First-principles data

Task: estimate the r2SCAN+rVV10 result for Si-doped polar orthorhombic Hf0.25Zr0.75O2 (Pca2₁) with Si on 3.12% of cation sites (0 GPa, Zr24Hf7SiO64 quasirandom supercell, single configuration) (remark: not checked against measurements).
Answer: Hill-averaged bulk modulus 186 GPa and polycrystalline shear modulus in the Hill approximation 96 GPa

Q: What does HSE06 give for La-doped polar orthorhombic Hf0.25Zr0.75O2 (Pca2₁) with La on 6.25% of cation sites and charge-compensating vacancies on 1.56% of O sites (0 GPa, Zr23Hf7La2O63 quasirandom supercell, single configuration) (remark: not checked against measurements)?
A: The Hill-averaged bulk modulus is 193 GPa and the polycrystalline shear modulus in the Hill approximation is 98 GPa.

Q: What does r²SCAN give for Ti-doped polar orthorhombic Hf0.25Zr0.75O2 (Pca2₁) with Ti on 6.25% of cation sites (0 GPa, Zr23Hf7Ti2O64 quasirandom supercell, single configuration) (remark: not checked against measurements)?
A: The Hill-averaged bulk modulus is 173 GPa and the polycrystalline shear modulus in the Hill approximation is 101 GPa.

Q: What does r2SCAN+rVV10 give for Hf0.5Zr0.5O2 in the monoclinic P21/c structure, Mg content 3.12% of cation sites, oxygen-vacancy content 1.56% compensating and 1.56% uncompensated, per oxygen site (0 GPa, Zr16Hf15MgO62 quasirandom supercell, single configuration) (remark: not checked against measurements)?
A: The Hill-averaged bulk modulus is 177 GPa and the polycrystalline shear modulus in the Hill approximation is 92 GPa.

Task: estimate the r2SCAN+rVV10 result for ZrO2:(Ga,V) in the polar Pca2₁ phase, on 3.12% and 3.12% of cation sites respectively (0 GPa, Zr30GaVO64 quasirandom supercell, single configuration) (remark: not checked against measurements).
Answer: Hill-averaged bulk modulus 191 GPa and polycrystalline shear modulus in the Hill approximation 96 GPa

Q: What does r2SCAN+rVV10 give for polar orthorhombic (Pca21) Hf0.5Zr0.5O2 with Gd on 6.25% of the cation sites, Ti on 3.12% of the cation sites and compensating vacancies on 1.56% of the O sites (stress-free, one quasi-random Zr15Hf14Gd2TiO63 cell) (remark: not checked against measurements; uncertain, as one strain is very soft)?
A: The Hill-averaged bulk modulus is 213 GPa and the polycrystalline shear modulus in the Hill approximation is 102 GPa.

Task: estimate the r2SCAN+rVV10 result for polar orthorhombic (Pca21) HfO2 with Tb on 6.25% of the cation sites and compensating vacancies on 1.56% of the O sites (stress-free, one quasi-random Hf30Tb2O63 cell) (remark: not checked against measurements).
Answer: Hill-averaged bulk modulus 218 GPa and polycrystalline shear modulus in the Hill approximation 110 GPa